Simulation summary

Crystal	Functional	Band offset VBM(film) − VBM(substrate) [eV]	Band offset CBM(film) − CBM(substrate) [eV]
Cmc21 BaZnF4(010) on P4mm PbTiO3(100)	r²SCAN+rVV10 with HSE06 band edges	-3.12	1.19
NaI(100) (Fm-3m)/GaN(10-10) (P63mc) interface	r²SCAN+rVV10 with HSE06 band edges	-0.0581	1.21
LiBr(100) (Fm-3m)/LaN(100) (Fm-3m) interface, fit 2	r²SCAN+rVV10 with HSE06 band edges	-3.19	2.30
Fm-3m LiI(100) on I-42d AgInS2(110), fit 2	r²SCAN+rVV10 with HSE06 band edges	-0.432	3.08